Calculated properties

1. 4H-SiC, pair made of a vanadium substitutional on Si and a H interstitial defect, 4H polytype, charge -2, spin 1, on the quasi-cubic site of Si, about Cs symmetry, nucleus: Si with 4 C at 1.84 to 1.96 Å and 1 H at 1.86 Å, 2.97 Å from the atom with the most spin: HSE integrated spin magnetization in the atom's Voronoi volume 0.008 electrons, site-projected net spin of s character (PAW sphere) 0.003 electrons, p contribution to the site's PAW-sphere spin magnetisation 0.003 electrons